First-principles data

crystal & symmetry & functional & result & lab value \\
\hline
BaZrO₃ & Imma & r²SCAN+rVV10 & mass per unit volume 6.23 g/cc; E_compound − E_competing phases -54 meV per atom; E_coh 7.02 eV/atom & BaZrO3 (cubic, Pm-3m): density = 6.26 g/cm³ (theoretical (X-ray) density) \\
TbHBr₂ & P6₃/mmc & r²SCAN & volume per atom 23 Å3/atom & - \\